First-principles data

clean (100)-oriented TiN surface, reaction [C2H3O2]* + WCl5 → Cl* + [C2H3O2]WCl4* at a full inhibitor layer of acetic acid (bound by AcOH → C2H3O2* + ½ H2; 5.6 per nm²), 1.78 nm² surface unit cell, gas-phase pressure of 10 Pa
functional: transition-state theory on optB88-vdW//r2SCAN+rVV10
remark: not checked against measurements; an unconfirmed saddle; each molecule is taken to wait as the bound ion; in the adsorbed product the ligand only bridges to the surface; the adsorbed precursor is ionized, so this holds only at about one per cell; the product can fall back, so it assumes a further step that takes 1 s; with estimated vibrations
log10 of the site-normalised net rate (s⁻¹) at 250 °C, parallel reactions not considered: -9.2
log10 of the site-normalised net rate (s⁻¹) at 400 °C, parallel reactions not considered: -10.5
log10 of the site-normalised net rate (s⁻¹) at 550 °C, parallel reactions not considered: -11.3

low-density amorphous InGaZnO$_4$ (5.53 g/cm³), Ga atom (bonded to 4 O; 2.85 Å from the defect) at an O vacancy holding two H (charge +2; as one H on metal and a hydroxyl; the missing O was bonded to 2 In and 2 Zn; nearest metals In at 1.9 Å, In at 2.1 Å, Zn at 2.4 Å, Zn at 3.1 Å and Ga at 3.6 Å)
functional: r2SCAN meta-GGA
remark: not checked against measurements; a learned potential made the glass; without the cell's charged background, about 0.2 eV higher per unit of positive charge; with the core hole its sign may differ
Ga 1s XPS binding energy shift (initial-state approximation) referenced to the mean of all Ga sites in the defect-free film: -0.43 eV
initial-state Ga 1s core-level binding energy shift relative to the same atom in the defect-free structure: 0.11 eV

isolated neutral Sc–Ti diatomic system, lowest electronic state found, classical scattering, repulsive part of the potential, vs. center-of-mass energy
functional: scalar-relativistic LDA
remark: not checked against measurements
σ$_m$ at 100 eV: 3.13 Å²
σ$_m$ at 300 eV: 1.86 Å²
σ$_m$ at 1000 eV: 0.962 Å²
σ$_m$ at 3000 eV: 0.450 Å²

amorphous SiC:H with a hydrogen content of 42 at.% (simulation cell Si$_{40}$C$_{44}$H$_{60}$), reaction Si-H + H2O → Si-OH + H2 of one molecule with one Si-H bond, at one 1.49 Å bond picked for a low transition state, with the attacked Si bonded to H at 1.49, C at 1.86, C at 1.90 and C at 1.92 Å, and the leaving H to 1 Si, at the transition state
functional: r2SCAN+rVV10
remark: the glass is a bond-switching model
imag. freq. (rest of host fixed): 875 cm-1
d(Si–H) between the attacked and leaving atoms: 1.80 Å
interatomic distance from the attacked Si center to the O of the reacting molecule: 1.86 Å
distance between the O of the molecule and the transferred H: 1.08 Å
distance between the leaving H and the transferred H: 1.24 Å

Pd2B [Pnnm], averaged over orientations, single crystal with fully diffuse surfaces
functional: r2SCAN + a Boltzmann size-effect model
remark: not checked against measurements; its bulk resistivity comes from a calculation that missed its lab check
295 K resistivity of a square nanowire, 5 nm × 5 nm cross-section: 44.3 micro-ohm cm
295 K resistivity of a square nanowire, 10 nm × 10 nm cross-section: 28.7 micro-ohm cm
295 K resistivity of a square nanowire, 20 nm × 20 nm cross-section: 20.8 micro-ohm cm
295 K resistivity of a square nanowire, 50 nm × 50 nm cross-section: 16.2 micro-ohm cm

bare Mo(110), reaction MoO2Cl2 → MoOCl2* + O* at a full inhibitor layer of 1-hexyne (bound by BuCCH → C6H9* + ½ H2; 5.9 per nm²), less one molecule per cell,, 1.54 nm² cell
functional: rev-vdW-DF2//r2SCAN+rVV10
remark: not checked against measurements; other bonds change too
reaction energy before product desorption, relative to the separated reactants: -3.20 eV

corundum (Al$_2$O$_3$), substitutional Si on the Al site, charge 0, spin 1/2, about C3 symmetry, nucleus: Si with 3 O at 1.73 Å, part of the defect and with the most spin
functional: HSE06 hybrid DFT
remark: this charge is never the stable one
spin-up minus spin-down electron count in the atom's Voronoi cell: 0.511 electrons
integrated s spin density inside the atomic PAW sphere: 0.267 electrons
p-orbital spin population in the atom's PAW sphere: 0.131 electrons
d-projected spin magnetization within the atom's PAW sphere: 0.006 electrons

3C-SiC [F-43m], Au on C's site, charge +3, no free-carrier scattering, 1e20 defects/cm³, 300 K, relaxation-time approximation
functional: HSE06 (partly with r2SCAN force constants) + T-matrix and Boltzmann transport
remark: the same calculation in r2SCAN missed its lab check on dopants that give free carriers; the defect's scattering is probably a little low; from a small supercell, whose images affect the defect strongly
frequency below which phonons contribute 50% of κ$_L$: 5.5 THz
phonon MFP at 50% thermal conductivity accumulation: 170 nm

IrCuB [Fdd2, no. 43], r2SCAN-relaxed structure, c < a < b
functional: PBEsol + Boltzmann transport with a constant relaxation time
remark: the same calculation in r2SCAN missed its lab check on Hall coefficients for a constant mean free path
ordinary Hall coefficient R$_0$ at 295 K in a weak field parallel to a (negative for electron-like carriers): 1.90 ×10⁻¹⁰ m³/C
ordinary Hall coefficient for B ∥ b and ω$_{cτ}$ ≪ 1 at 295 K (R$_H$ < 0 for electrons): -3.83 ×10⁻¹⁰ m³/C
low-field ordinary Hall coeff. (295 K, B ∥ c, n-type negative): 3.93 ×10⁻¹⁰ m³/C
directionally averaged low-field Hall coefficient R$_0$ at T = 295 K: 0.666 ×10⁻¹⁰ m³/C

one additional O atom incorporated in an amorphous TiSi matrix, in one cell, at the highest saddle of the easiest endless path, with nearby atoms Si 1.70, Ti 2.05, Ti 2.21, Ti 2.44 Å away, without zero-point energy
functional: r2SCAN meta-GGA
remark: not checked against measurements; for H in metallic glasses such barriers are mostly above the measured ones; a learned potential made the glass
permeation activation energy (per atom, referenced to gas-phase triplet O$_2$): -1.92 eV

Ta [Im-3m], in tension along [110], other stresses relaxed
functional: r2SCAN meta-GGA
lateral strain normal to both the tensile axis and [001] at 1% elongation: -0.2 %
lateral strain normal to both the tensile axis and [001] at 2.5% elongation: -0.5 %
lateral strain normal to both the tensile axis and [001] at 5% elongation: -0.9 %
lateral strain normal to both the tensile axis and [001] at 7.5% elongation: -0.8 %

slab model of the monoclinic HfO$_2$ (011) surface (P21/c, free-standing, 8 cation layers), in-plane lattice constants optimized, areas taken before relaxation, unpassivated
functional: r2SCAN on r2SCAN+rVV10 geometries
remark: not checked against measurements
surface formation energy (mean of both faces): 1.73 J m-2
ΔE vs. bulk monoclinic (P21/c): 502.3 meV per cation
size of the vacuum-level shift from one face to the other: 0.01 eV

clean tungsten (110) surface, bis(tert-butylimido)bis(dimethylamido)molybdenum adsorbed, 1.48 nm² surface unit cell, gas-phase pressure of 10 Pa
functional: transition-state theory on rev-vdW-DF2//r2SCAN+rVV10
remark: this method missed its lab check on desorption
base-10 logarithm of the equilibrium fractional coverage of the intact adsorbate at 250 °C, without reactions: 0.0

h-BN [P63/mmc], Pd on B's site
functional: HSE06 hybrid DFT
highest thermodynamically stable charge state: 1 e
lowest thermodynamically stable charge state: -3 e

restructured bare (0001)-oriented beta-Si$_3$N$_4$ surface after exchanging 2.7 × 10¹⁴ N atoms/cm² for 3 Cl apiece, cell area 1.50 nm²
functional: r2SCAN+rVV10
remark: a rebuilt layer, which a real surface needn't reach
initial mean Bader charge on lifted surface Si with 3 bonds to added Cl: 3.14 e
mean Bader charge after the modification, lifted surface Si bonded to 3 Cl of the added atoms: 3.06 e
average length of the intact Si–N back bonds before surface modification (lifted surface Si bonded to 3 added Cl): 1.881 Å
average length of the remaining back bonds to N on the modified surface, for lifted surface Si binding 3 added Cl: 1.746 Å

O vacancy in amorphous Ga–Zn–O with a cation ratio Ga:Zn of 2:1, S1 (168-atom structural model)
functional: r2SCAN + transition-state theory
remark: a learned potential made the glass; not checked against measurements
activation energy for defect diffusion (charge +2, 100–400 °C): 1.90 eV
common logarithm of the pre-exponential diffusion constant D₀ in cm² s⁻¹, charge state +2, 100 to 400 °C: -1.4

hydrogen-terminated silicon (110) surface with one H atom on each topmost Si, reaction B2H6 → B2H5* + H* (opening one of the surface's Si-Si bonds), 1.25 nm² surface unit cell, gas-phase pressure of 10 Pa
functional: transition-state theory on rev-vdW-DF2//r2SCAN+rVV10
remark: this method missed its lab check on sticking probabilities; with estimated vibrations
log k (base 10, k in s⁻¹) for the surface reaction from the adsorbed state at 250 °C: -12.9

amorphous SiO$_2$ surface with an OH density of 4.1 nm⁻², reaction O-H* + Mo(C6H6)2 → O-Mo(C6H6)(C6H6·H)* at a full inhibitor layer of acetic acid (bound by AcOH + OH* → C2H3O2* + H2O; 3.4 per nm²), less one molecule per cell,, 1.45 nm² surface unit cell, gas-phase pressure of 10 Pa
functional: transition-state theory on optB88-vdW//r2SCAN+rVV10
remark: not checked against measurements; a spectator ligand has slipped on or left its metal; a structure isn't fully relaxed; an unconfirmed saddle; one patch of a glass that a learned potential made; the product can fall back, so it assumes a further step that takes 1 s; the slab has a lower form; with estimated vibrations
log10 of the site-normalised net rate (s⁻¹) at 150 °C, parallel reactions not considered: -15.2
log10 of the site-normalised net rate (s⁻¹) at 250 °C, parallel reactions not considered: -15.0
log10 of the site-normalised net rate (s⁻¹) at 350 °C, parallel reactions not considered: -14.8

adsorbed HCl on a bare β-Ga$_2$O$_3$ (010) surface, molecularly adsorbed at 0.73 per nm²
functional: r2SCAN+rVV10
remark: the surface is metastable, as it has a lower form; at best metastable, as a reacted form is lower in r2SCAN+rVV10
net Bader charge of the adsorbate: 0.05 e
vacuum energy level shift on adsorption: -0.37 eV

MoO(OH)Br$_2$(ads) → MoOBr$_2$(ads) + OH(ads) on Si-terminated t-MoSi$_2$(112)
functional: optB88-vdW//rev-vdW-DF2
remark: the same calculation in rev-vdW-DF2 missed its lab check; the surface itself rearranges
E$_{TS}$ − E$_{IS}$, with the adsorbed reactant as initial state: 0.12 eV

adsorbate-free Rh(111), surface Rh atom (bonded to 9 Rh, and to Ga of the adsorbate; level with the adsorbate-free surface's top heavy atom; one of 2 alike) beside reacted GaEt3 (split into C2H5Ga (on Rh) and 2 × C2H5 (on Rh)), coverage = 1.01/nm2
functional: r2SCAN+rVV10
remark: other products may be lower
minimum Rh–Rh bond length: 2.63 Å
d$_{max}$(Rh–Rh): 2.78 Å
length of the Rh-Ga bond to the adsorbed species: 2.41 Å

InP, substitutional W on the In site, defect charge +1, spin moment 2 μ$_B$, concentration 1·10²⁰ cm⁻³, neglecting scattering by free electrons and holes
functional: HSE06 (partly with r2SCAN force constants) + T-matrix and Boltzmann transport
remark: the same calculation in r2SCAN missed its lab check on dopants that give free carriers; the defect's scattering is probably a little low; leaves out scattering by the defect's spin or reorientation
mode-averaged phonon-defect scattering rate at ν = 0.5 THz: 0.022 ns⁻¹
mode-averaged phonon-defect scattering rate at ν = 1 THz: 0.49 ns⁻¹
mode-averaged phonon-defect scattering rate at ν = 1.5 THz: 4.8 ns⁻¹
mode-averaged phonon-defect scattering rate at ν = 2 THz: 19 ns⁻¹
mode-averaged phonon-defect scattering rate at ν = 3 THz: 20 ns⁻¹

amorphous indium zinc oxide with an atomic In:Zn ratio of 1:3, O atom (bonded to 2 In and 2 Zn; 3.16 Å from the defect) at an O vacancy holding one H (charge +1; as H on metal; the missing O was bonded to 1 In and 3 Zn; nearest metals Zn at 1.9 Å, Zn at 1.9 Å, Zn at 2.5 Å, In at 2.7 Å and In at 3.3 Å)
functional: LAK on r2SCAN geometries
remark: such values missed their lab check; a learned potential made the glass; the structure isn't a minimum in HSE06; the sign means little, as η is near 1
C_Q (e²qQ/h) of ¹⁷O: 1.53 MHz

Σ83 (119)[1-10] symmetric tilt grain boundary in diamond-cubic Ge
functional: r2SCAN meta-GGA
remark: a lower structure may exist; may depend on the cell's size
largest interstitial site radius, taken to the nearest atomic centre rather than the atom's surface: 3.11 Å

the reaction SiClI2* → SiClI* + I* on Si-terminated C54-TiSi2(111)
functional: rev-vdW-DF2
remark: this method missed its lab check
E$_{TS}$ − E$_{IS}$, with the adsorbed reactant as initial state: 0.11 eV

C dangling bond on a top-layer C_Si antisite back-bonded to three C atoms near the polar-face SiO$_2$/4H-SiC interface (model 4), 0.9 Å into the 4H-SiC from interface 1, the Si face, (0001), of 4H-SiC against SiO2, total charge 0, reaction: C• + HF → C-F + H
functional: r2SCAN + transition-state theory with a kT/h prefactor
remark: one path at one site in one model; not checked against measurements
log10 of the forward rate constant (s⁻¹) from the ZPE-corrected barrier at 125 °C: -15.6
log10 of the forward rate constant (s⁻¹) from the ZPE-corrected barrier at 400 °C: -3.7
log10(k$_{reverse}$ [s⁻¹]) at 125 °C, incl. ZPE: 3.1
log10(k$_{reverse}$ [s⁻¹]) at 400 °C, incl. ZPE: 7.3

gas-phase ligand exchange Ni(CH2CHCH2)Cp + AlI3 → NiCpI + Al(CH2CHCH2)I2
functional: collision-limit rate theory on CCSD(T)//ωB97X-D3(BJ)
remark: not checked against measurements; no saddle was found, and the real rate may be far lower; a large T1 diagnostic; needs a change of spin, so may be far slower
log10 of the upper limit to the high-pressure rate constant (cm³ molecule⁻¹ s⁻¹) for the triplet pathway at 100 °C: -20.3
log10 of the upper limit to the high-pressure rate constant (cm³ molecule⁻¹ s⁻¹) for the triplet pathway at 200 °C: -17.7
log10 of the upper limit to the high-pressure rate constant (cm³ molecule⁻¹ s⁻¹) for the triplet pathway at 300 °C: -16.0
log10 of the upper limit to the high-pressure rate constant (cm³ molecule⁻¹ s⁻¹) for the triplet pathway at 400 °C: -14.8

gaseous Zr(vinyl)Cl2, name: dichloro(vinyl)zirconium
functional: ωB97M-V//ωB97X-D3(BJ)
remark: not checked against measurements
adiabatic ionisation potential (AIP): 7.05 eV

RhH [Fm-3m, no. 225]
functional: r2SCAN+rVV10//rev-vdW-DF2
remark: not checked against measurements
Gibbs formation energy at 200 °C under 1 bar H$_2$, from solid Rh, harmonic phonons: 0.112 eV per atom
Gibbs formation energy at 300 °C under 1 bar H$_2$, from solid Rh, harmonic phonons: 0.135 eV per atom
Gibbs formation energy at 400 °C under 1 bar H$_2$, from solid Rh, harmonic phonons: 0.157 eV per atom

gas-phase reaction Si(nPr)(OMe)3 + HF → Si(nPr)F(OMe)2 + MeOH
functional: r2SCAN-D4//PBE0-D3(BJ)
remark: not checked against measurements; the barrier from the reactants' complex may be much higher
enthalpy of activation at 298 K (one step, relative to separated reactants): 37.9 kJ/mol

bare Cu(111), reaction benzotriazole → C6H4N3* + H* (by N-H scission), 0.88 nm² cell
functional: r2SCAN+rVV10
remark: not checked against measurements
reaction energy before product desorption, relative to the separated reactants: -1.35 eV

Ir(111) with adsorbed CH2CNC
functional: rev-vdW-DF2
shortest C–Ir bond length between adsorbate and surface: 1.98 Å
shortest N–Ir bond length between adsorbate and surface: 2.21 Å
longest C–N bond in the adsorbed species: 1.41 Å
intra-adsorbate C–C bond length: 1.47 Å
longest C–H bond in the adsorbed species: 1.10 Å